Calculated properties

crystal; space group; system; functional; result
Co3Ni2Cu; P4mm; -; PBEsol; "DOS within ~0.2 eV of EF 1.027 states/eV per atom; spin polarisation near the Fermi level -67.56 %; max. atomic spin moment ms 1.614 μB"
GaAlAg₂Se₄; I4̄, #82; -0.8% biaxial strain in the (001) plane; PBEsol; computed E_gap 0.66 eV
Al₂GeSe; I4̄2d, #122; -2.4% biaxial strain in the (001) plane; r²SCAN; "directional harmonic mean hole mass ⟨1/mh*⟩⁻¹ 0.453 m₀; E(ε) − E(0) 9.257 meV atom⁻¹; mean biaxial stress (tension positive) -2.643 GPa"
Pb₂SnSi₁₃; P4̄2m, #111; -; SG4; formation energy 0.20 eV atom⁻¹